Computed values

At the PBEsol ΔSCF on r2SCAN+rVV10 geometries level, a surface Ta atom (bonded to 10 Ta, and to Cl of the adsorbate; 0.1 Å above the adsorbate-free surface's top heavy atom; one of 9 alike) beside the adsorbed product of the step WCl4* → WCl3* + Cl* (earlier: WCl5 dissociates at its bond to Cl) on bare Ta(110) (coverage 0.81 per nm²) (remark: its lab check passed, but had no case like this; the product may have lower forms) shows a Ta 4f7/2 core-level binding energy (CLBE, Fermi-level reference, aligned to one measured peak) of 22.01 eV and a ΔBE(Ta 4f7/2) vs. the substrate peak of 0.45 eV.